Q: What does r2SCAN ΔSCF on r2SCAN+rVV10 geometries give for a C atom (bonded to 3 H and C) of intact adsorbed EtOH on clean C54 TiSi2(001) surface (coverage 0.64 per nm²) (remark: its lab check passed, but had no case like this; the thin slab distorts; the surface is metastable, as it has a lower form; the hole is probably overscreened in this small cell)?
A: The C 1s XPS peak position on a Fermi-referenced binding-energy scale calibrated with one measured line is 286.18 eV.

Q: What does DD-PBE0 give for oxygen vacancy in amorphous mixed In–Ga oxide, metal ratio In:Ga = 1:5 (180-atom sample no. 5, Fermi level at the conduction band minimum, against ½O2) (remark: a learned potential made the glass; not checked against measurements)?
A: The E_form,min + E_mig (long-range), charge +2 is 5.57 eV.